compound  symmetry  system  functional  net spin moment [μ_B/atom]
Eu  P63/mmc  -  DFT (r2SCAN)  8.1
Co2NiRu2Si10  -  (110) thin film, about 9 Å thick, orientation given in the ordered crystal's axes, with vanadium in place of the outermost cobalt  DFT (PBEsol)  0.1